compound & space group & system & functional & result \\
\hline
Hf₄MgN₅ & Immm & lattice fixed to that of MgTi₄N₅ & PET-MAD-S 1.6 (machine-learned potential) & shear modulus (Hill average) 231.7 GPa; Young's modulus (Hill average) 592.3 GPa; Poisson's ratio (Hill average) 0.278; longitudinal speed of sound in a polycrystal 7.331 km/s; transverse speed of sound in a polycrystal 4.063 km/s; elastic Debye temperature 634.8 K \\
NbSnTi₂ & P4₂/mmc & - & PET-OMat-S (machine-learned potential) & formation energy -0.25 eV per atom \\